Computed values

Crystal; Space group; Functional; Remark; Result
tetragonal Y2InGe2 (yttrium indium germanide); P4/mbm, tetragonal; optB86b-vdW; -; volume 23 Å³/atom
monoclinic ZrSnO4 (zirconium tin oxide); P2/c, monoclinic; QSGW; -; calculated band gap 7.0 eV
cubic ordered Mg0.5Zn0.5Ag; Fm-3m, cubic; r2SCAN+rVV10; -; formation energy -0.1 eV/atom
trigonal InSiTe3; P-31m, trigonal; ensemble Monte Carlo (on r2SCAN's valleys corrected by HSE06); with couplings borrowed from higher states; drift velocity of electrons at 100 kV/cm 0.50 10⁷ cm/s